Simulation summary

When CH$_{3}$CH$_{2}$OH on ruthenium(0001) with a chd precoverage of 1.9 per nm² (1.59 nm² cell, chd: 1,3-cyclohexadiene) is calculated with optB88-vdW//rev-vdW-DF2 (remark: the same calculation in rev-vdW-DF2 missed its lab check on clean surfaces; the clean surface's cell may differ in width), the ΔΔE_ads vs. clean surface (positive = weaker binding) is 0.05 eV. We ran r2SCAN meta-GGA on a Ga atom (bonded to 4 O; 3.25 Å from the defect) at interstitial H (charge +1; as a hydroxyl; nearest metals Zn at 2.3 Å, Zn at 2.5 Å, Ga at 2.7 Å, Ga at 3.0 Å and In at 3.0 Å) in InGaZnO$_{4}$ quenched into the amorphous state at 270 K ps⁻¹ (remark: such values missed their lab check; a learned potential made the glass) and found that its NQCC C_Q for Ga-71 is -23.1 MHz and its asymmetry parameter of the nuclear quadrupole interaction is 0.70. When a Sr–vacancy defect pair (Sr$_{La}$–V$_{O}$) in rhombohedral perovskite AlLaO$_{3}$ (charge +1, atom: Al with 5 O at 1.77 to 1.87 Å, 2.1 Å from the defect) is calculated with PBEsol ΔSCF on r2SCAN geometries (remark: such values missed their lab check, which had only other elements), the Al 2p binding energy shift with respect to the pristine bulk is 0.19 eV. We ran HSE06 hybrid DFT on a Co dopant on a Ti site in anatase TiO$_{2}$ (I4$_{1}$/amd, #141) (charge +2, spin 3/2, about C1 symmetry, nucleus: O with 3 Ti at 1.91 to 2.00 Å, 4.21 Å from the atom with the most spin, mean of 2 alike) (remark: a lower, rearranged state exists) and found that its ¹⁷O hyperfine coupling (A$_{xx}$ + A$_{yy}$ + A$_{zz}$)/3 is -2.34 MHz, its anisotropic part b of the ¹⁷O hyperfine interaction (A∥ = a$_{iso}$ + 2b) is -1.84 MHz, its spin density integrated over the atom's Voronoi cell is 0.029 electrons, its N$_{s}$↑ − N$_{s}$↓ in the atom's PAW sphere is 0.001 electrons and its local p-channel spin population (PAW-sphere projection) is 0.026 electrons. When a (110) MgO/ZnO superlattice in the rock-salt structure (2 and 1 cation planes in turn, stress-free, space group Immm, pseudocubic axes a ≤ b) is calculated with r2SCAN+rVV10 (remark: not checked against measurements), the lattice parameter a is 4.214 Å, the lattice parameter b is 4.214 Å, the lattice constant c is 4.208 Å, the V$_{cell}$/Z is 18.68 Å³ and the maximum lattice angle deviation from 90° is 0.1 deg. We ran optB88-vdW//rev-vdW-DF2 on the CH$_{3}$NH$_{2}$* → CH$_{3}$* + NH$_{2}$* step on the ScSi(010) slab with Sc and Si in its terminating layer (bulk axis order c < a < b) (remark: not checked against measurements) and found that its reaction energy E$_{rxn}$, non-interacting separate adsorbates is -1.22 eV. When cyclo[C(CH$_{3}$)CH(O)CHCCH]* on Ir(100) is calculated with rev-vdW-DF2 (remark: this method missed its lab check), the formation energy taking CH$_{4}$(g), H$_{2}$O(g) and H$_{2}$(g) as reference states is 5.27 eV. We ran HISS on a Se dopant on an O site in beta-Ga$_{2}$O$_{3}$ (on the O site with 4 Ga neighbours at a mean 2.01 Å, net spin 0 μB at charge +4 and 1 μB at charge +3, in a metastable form at charge +3) (remark: it has rearranged away from the named sites; one charge is never the lowest (negative U); an unsure charge correction; such values missed their lab check) and found that its ΔE$_{rel}$ at q = +4, initial geometry q = +3 is 2.31 eV, its S (q = +4, from the q = +3 geometry) is 67, its energy of the effective phonon mode at charge +4, 1D configuration coordinate for the +4/+3 transition is 32 meV and its energy of the effective phonon mode at charge +3, 1D configuration coordinate for the +4/+3 transition is 38 meV. We ran r2SCAN meta-GGA on the recoil ejection of N from the surface of GaN(0001) with an Cl to top-Ga ratio of 3:4 (kick along the outward normal to the N atom, which has 4 N-Ga bonds to the surface and lies 2.76 Å below the highest atom, 1.05 nm² cell at 0 K) (remark: on a coarse k-mesh that may miss the band edges) and found that its calculated slab band gap before the recoil is 2.65 eV. We ran rev-vdW-DF2 on the band of the torsion of OH bonded to Hf (one mode per cell) at the reacting site before the step Hf-O-H* + GaMe3 → Hf-O-GaMe2* + CH4 (earlier: HfCl4 binds at O-H and loses Cl as HCl, then H2O replaces the grafted group's Cl with OH, releasing HCl (three times)) on alpha-cristobalite SiO$_{2}$ (101) surface carrying 4.9 × 10¹⁴ single silanols/cm² (1.6 nm² cell) (remark: such values missed their lab check in r2SCAN+rVV10; less sure, as it couples to atoms that were held) and found that its harmonic vibrational wavenumber ν̃ is 419 1/cm. When brittle cleavage parallel to the (0001) crystallographic plane of PtSe$_{2}$ (P$\bar{3}$m1, #164) (1T polytype, cut between atomic planes 2.70 Å apart, with Se outermost on both sides) is calculated with r2SCAN+rVV10, the decohesion energy without relaxation at a separation of 1.05 Å beyond the equilibrium interplanar spacing is 0.120 J/m^2, the decohesion energy without relaxation at a separation of 1.4 Å beyond the equilibrium interplanar spacing is 0.171 J/m^2, the decohesion energy without relaxation at a separation of 1.9 Å beyond the equilibrium interplanar spacing is 0.230 J/m^2, the decohesion energy without relaxation at a separation of 2.6 Å beyond the equilibrium interplanar spacing is 0.287 J/m^2, the decohesion energy without relaxation at a separation of 3.6 Å beyond the equilibrium interplanar spacing is 0.332 J/m^2 and the energy per unit area to pull the two halves far apart without relaxation is 0.385 J/m^2. When the gas-phase ligand exchange Sn(CH3)4 + BH3 → SnH(CH3)3 + BH2CH3 is calculated with transition-state theory with Eckart tunneling on CCSD(T)//ωB97X-D3(BJ) (remark: not checked against measurements; its basis overbinds saddles with such heavy atoms, so the barrier is probably too low), the decadic logarithm of the reaction rate constant in cm³ per molecule per second at 100 °C in the high-pressure limit is -16.2, the decadic logarithm of the reaction rate constant in cm³ per molecule per second at 200 °C in the high-pressure limit is -15.4, the decadic logarithm of the reaction rate constant in cm³ per molecule per second at 300 °C in the high-pressure limit is -14.9 and the decadic logarithm of the reaction rate constant in cm³ per molecule per second at 400 °C in the high-pressure limit is -14.5. When Ru at the coincidence interface of Mo(110) with Ru(0001) (most stable site, one solute atom per 1.05 nm², matched at 15:16 surface cells, rotated by 24.7°, Ru strained by 3% and 0.9%) is calculated with r2SCAN meta-GGA (remark: an idealized interface, with no sites tried inside the Ru), the distance between the ruthenium solute and its closest ruthenium neighbor is 2.50 Å, the r$_{min}$(Ru–Mo) measured from the solute is 2.60 Å, the Bader charge of the Ru solute is -0.68 e and the Voronoi polyhedral volume of the Ru solute atom is 15.6 Å³. When the reaction Cu(P(CH3)3)(acac)(g) + 2 [AlH(CH3)2]2(g) → CuAl(s) + Al(acac)(CH3)2(g) + 2 Al(CH3)3(g) + P(CH3)3(g) + 2 H2(g) (acac: acetylacetonate) is calculated with CCSD(T) with measured sublimation enthalpies and rev-vdW-DF2's formation energy of the solid, the 298 K reaction enthalpy is -1.29 eV. When the etch step (*C)SiH3 → *CH + SiH2(g) (SiH2 leaving; once the site has reacted with 2 H2) on 4H-SiC(0001), with one H on each top Si atom (0.98 nm² cell) is calculated with r2SCAN+rVV10 (remark: may include the relief of strain in an etched pit; on the hexagonally stacked one of this polytype's two terraces), the newly formed C–H bond distance in the product state is 1.08 Å. When a C atom (in C3H9Si; bonded to 3 H and Si; one of 3 alike) of reacted SiMe3F (split into C3H9Si (on O) and F (on Hf)) on bare monoclinic HfO2(-111) (coverage 0.76 per nm²) is calculated with HSE06 ΔSCF on r2SCAN+rVV10 geometries (remark: its lab check passed, but had no case like this; other products may be lower), the BE(C 1s) relative to E$_{vac}$ of the surface prior to adsorption (single-line experimental calibration) is 289.32 eV.